Computed values

When ScInN2 [P4/mmm] is calculated with GGA-PBE (remark: without LO-TO splitting), the top zone-centre optical mode is 492 cm-1.